Within LAK on r²SCAN geometries, a Ga atom (bonded to 4 O; 3.68 Å from the defect) at interstitial H (charge +1; as a hydroxyl; nearest metals Ga at 2.4 Å, Ga at 2.6 Å, Zn at 2.6 Å, Ga at 2.6 Å and Zn at 3.2 Å) in a-GaZnO (Ga:Zn = 2:1) (remark: such values missed their lab check; a learned potential made the glass) is found to have a ⁷¹Ga quadrupole coupling C_Q (eQV_zz/h) of 12.3 MHz.